First-principles data

HSE06 run on cubic TiVRuSn(1 1 0) surface (space group F-43m), 8.9 Å thick finished: theoretical band gap = 0.00 eV
HSE06 run on rhombohedral Au6AgSn8 (space group R-3) finished: theoretical band gap = 0.00 eV
PBE0 run on orthorhombic Ba4MgZnBi4 (space group I222) finished: theoretical band gap = 1.45 eV
r²SCAN run on orthorhombic Al5As3Se3 (space group Pmm2) finished: theoretical band gap = 1.66 eV
r2SCAN+rVV10 run on monoclinic RuFeP4(1 1 0) surface (space group P2/m), 7.3 Å thick finished: theoretical band gap = 0.00 eV
HSE06 run on monoclinic NiAuSn4(0 0 1) surface (space group P2_1/c), 9.9 Å thick finished: theoretical band gap = 0.00 eV
HSE12s run on YSc2Te4, (001) film, ~13 Å thick, indexed on the ordered crystal's axes finished: theoretical band gap = 0.00 eV
HSE06 run on hexagonal SrAgCu(11-20) surface (space group P-6m2), 11.2 Å thick finished: theoretical band gap = 0.00 eV
HISS run on Mo5Ag (space group C2/m), (100) surface, 7.7 Å film finished: theoretical band gap = 0.00 eV
r²SCAN run on orthorhombic HfNb11(0 1 0) surface (space group Cmmm), 13.9 Å thick finished: theoretical band gap = 0.00 eV
r²SCAN run on orthorhombic NbW2Mo3(1 0 0) surface (space group Cmmm), 9.0 Å thick finished: theoretical band gap = 0.00 eV
r²SCAN run on orthorhombic Mg3ZnO4 (space group Cmmm) finished: theoretical band gap = 4.16 eV
HSE06 run on monoclinic Y6CSe5(0 1 0) surface (space group C2/m), 17.8 Å thick finished: theoretical band gap = 0.00 eV
BLYP run on triclinic MoWIn2O8 (space group P-1) finished: theoretical band gap = 0.00 eV
PBEsol run on orthorhombic CrCo(0 0 1) surface (space group Pmma), 8.6 Å thick finished: theoretical band gap = 0.00 eV
r2SCAN+rVV10 run on hexagonal Y3NiGa3Si2(10-10) surface (space group P-62m), 5.9 Å thick finished: theoretical band gap = 0.00 eV
HSE06 run on WMo2SSe5 (space group Cm) finished: theoretical band gap = 1.45 eV
MS1 run on tetragonal MgCN2(1 1 0) surface (space group I-42d), 9.5 Å thick (remark: doubtful: the cells may differ in a second way, such as a distortion that only some of them made, so their differences needn't come from the stated change) finished: theoretical band gap = 4.37 eV
HSE12 run on trigonal LaZrPd2Sb2(11-20) surface (space group P-3m1), 9.1 Å thick finished: theoretical band gap = 0.00 eV
HSE06 run on YHOSe (space group P21/m), (100) surface, 15.4 Å film finished: theoretical band gap = 3.14 eV
HSE12 run on tetragonal Sc3Au2Cu (space group P4/mmm) finished: theoretical band gap = 0.00 eV
HSE12 run on tetragonal Fe4GaAl5(1 1 0) surface (space group P4/mmm), 6.2 Å thick finished: theoretical band gap = 0.00 eV
HISS run on cubic Sr2MgSn(1 1 0) surface (space group Fm-3m), 8.5 Å thick finished: theoretical band gap = 0.00 eV
HSE06 run on orthorhombic MoPd2Ge3(1 1 0) surface (space group Pmc2_1), 10.0 Å thick finished: theoretical band gap = 0.00 eV